Simulation summary

Calculations on Ag2GaBO4 in I-4, no. 82 with r²SCAN yield a hole mass (in the ab plane) of 3.6 m_e and a hole mass (along c) of 6.2 m_e.
With r²SCAN, we obtain for Li5Ce5Si4N12 in P-4b2, no. 117 a hole mass (along c) of 49 m_e.
Calculations on CaAg2(SeO3)2 in C2/m, no. 12 with r²SCAN yield a hole mass (at 11° from the normal to the ab plane) of 1.0 m_e, a hole mass (at 11° from a) of 2.5 m_e and a hole mass (along b) of 14 m_e.
Calculations on scheelite-type RbTcO4 with r²SCAN yield a hole mass (in the ab plane) of 9.0 m_e and a hole mass (along c) of 16 m_e.
With r²SCAN+rVV10, we obtain for Rb6BrF5 in C2/m, no. 12 a hole mass (at 3° from [10−1]) of 3.2 m_e, a hole mass (at 3° from [101]) of 24 m_e and a hole mass (along b) of 32 m_e.
Calculations on ZnAu2F8 in P4/mcc, no. 124 with r²SCAN yield a hole mass (in the ab plane) of 2.8 m_e and a hole mass (along c) of 2.3 m_e.
With r²SCAN, we obtain for ZnSn(SO4)2 in R-3, no. 148 a hole mass (in the ab plane) of 2.2 m_e and a hole mass (along c) of 2.9 m_e.
With r²SCAN, we obtain for EuB2O4Cl in P-1 a hole mass (at 7° from the normal to the ac plane) of 2.0 m_e and a hole mass (along a) of 16 m_e.